Calculated properties

Within r²SCAN+D3(BJ), Sc4InN5 [Immm] is found to have a hole conductivity effective mass (directional harmonic mean) of 0.490 m₀.
Within HSE06, tetragonal AgMg₂GaO₄ [I-42m, #121] is found to have a theoretical energy gap of 2.44 eV.
monoclinic ordered BeZnSe₀.₅S₁.₅ [C2, #5] was studied in r²SCAN, where its formation energy equals -1.04 eV/atom.
rhombohedral Li₂ZrI₆ [R-3, #148] was studied in rVV10, where its min. optical phonon freq. at Γ (imag. as negative) equals 49.89 cm^-1.
hexagonal ScGa₃O₆ [P-6m2, #187] was studied in PBEsol, where its static ε_r equals 44.5.
Within PBEsol, hexagonal La₂Ni₃Ge [P-6m2, #187] (+1% biaxial strain parallel to (0001), zero out-of-plane strain) is found to have a min. optical phonon freq. at Γ (imag. as negative) of 74.79 cm^-1.
tetragonal Sc₂HfInC [P4/mmm, #123] (+0.5% uniaxial deformation along [110]) was studied in MACE-MPA-0 (machine-learned potential), where its energy difference ΔE with respect to the unstrained lattice equals 0.287 meV atom⁻¹ and its uniaxial stress (tension positive) equals 0.984 GPa.
rhombohedral Cs₂SnHgBr₆ [R-3, #148] (+3.6% biaxial strain parallel to (0001), zero out-of-plane strain) was studied in PBEsol, where its theoretical energy gap equals 0.20 eV.
trigonal Nb₂TiSiC₄ [P3m1, #156] was studied in HSE06, where its volume per atom equals 12.8 Å3/atom.
MgBiSbF8 [Cm] was studied in rVV10 (remark: doubtful), where its hole conductivity effective mass (directional harmonic mean) equals 2.135 m₀.
Within r²SCAN, Hf5Cd [P4/mmm] is found to have a near-Fermi-level density of states (DOS, window half-width ≈ 0.2 eV) of 1.077 states/eV per atom.
Within PBEsol, tetragonal In₂Al₅Sb₇ [I-4m2, #119] is found to have a polycrystalline shear wave velocity of 2.364 km/s and a Debye temperature (elastic) of 250.5 K.